DFT results

At the transition-state theory with Eckart tunneling on PW6B95-D3(BJ)//ωB97X-D3(BJ) level, the gas-phase oxidative addition of CH3OH to Ni(CO)3 to form NiH(CH3O)(CO)3 (remark: the same calculation in ωB97M-V missed its lab check on rates; a far lower saddle may exist; may be far slower at low pressure) shows a log10 of the rate constant in cm³ molecule⁻¹ s⁻¹ (100 °C, high-pressure limit) of -39.2, a log10 of the rate constant in cm³ molecule⁻¹ s⁻¹ (200 °C, high-pressure limit) of -33.8, a log10 of the rate constant in cm³ molecule⁻¹ s⁻¹ (300 °C, high-pressure limit) of -30.2 and a log10 of the rate constant in cm³ molecule⁻¹ s⁻¹ (400 °C, high-pressure limit) of -27.7.
According to transition-state theory with Eckart tunneling on r2SCAN-D4//ωB97X-D3(BJ), the gas-phase formation of W(CH3)Cl5 and Al(CH3)2Cl from WCl6 and Al(CH3)3 via ligand exchange (remark: not checked against measurements) has a log10 of the rate constant in cm³ molecule⁻¹ s⁻¹ (100 °C, high-pressure limit) of -25.1, a log10 of the rate constant in cm³ molecule⁻¹ s⁻¹ (200 °C, high-pressure limit) of -23.0, a log10 of the rate constant in cm³ molecule⁻¹ s⁻¹ (300 °C, high-pressure limit) of -21.5 and a log10 of the rate constant in cm³ molecule⁻¹ s⁻¹ (400 °C, high-pressure limit) of -20.4.